When orthorhombic GeO [P2₁2₁2₁, orthorhombic] is calculated with r²SCAN, the density is 4.77 g/cc, the formation energy ΔEcp relative to the most competing phases is 190 meV per atom and the atomisation energy per atom is 4.53 eV per atom.
When hexagonal Zr₅Ir₃ [P6₃/mcm, hexagonal] is calculated with r²SCAN, the density is 11.10 g/cc, the atomisation energy per atom is 7.04 eV per atom and the D(EF) is 0.83 per eV per atom.